Formula, Case, Method, Remark, Fermi contact hyperfine parameter a of ¹¹⁵In [MHz], ¹¹⁵In dipolar hyperfine coupling T (A∥ = A_iso + 2T) [MHz]
cubic In2O3, "F interstitial paired with Ga substituting for In, charge 0, spin 1/2, on the In site with 6 O at a mean 2.18 Å, about C1 symmetry, nucleus: In with 6 O at 2.13 to 2.24 Å, 4.47 Å from the atom with the most spin", r2SCAN on HSE06 geometries, the isotropic part lacks core polarization, -34.4, 3.08